DFT results

| Formula | Symmetry | Method | Result |
|---|---|---|---|
| Tl3NpSb2Te6 | C2/m | r2SCAN+rVV10 | mean Tl Bader volume 31.9 Å3; mean Np Bader volume 24.2 Å3; mean Sb Bader volume 25.6 Å3; mean Te Bader volume 40.0 Å3 |
| SnCsH | P2_1/m | r2SCAN + SOC | spin splitting of the valence band 0.00 meV; valence-band spin-splitting constant 0.00 eV Å; conduction-band spin splitting Δc 0.00 meV; k-linear conduction-band spin-splitting coefficient 0.00 eV Å |
| C14H15ClN4O | P-1 | r2SCAN+rVV10 | size of the Cl NMR quadrupolar coupling CQ 68.3 MHz; max. NQR freq. (Cl) 34.4 MHz |
| Ga2Zn2MgLa | P-3m1 | DFT-r2SCAN | small-sphere absorption in water over the 400–700 nm range 12 μm²/μm³; small-sphere absorption in water over the 700–1350 nm range 4.6 μm²/μm³ |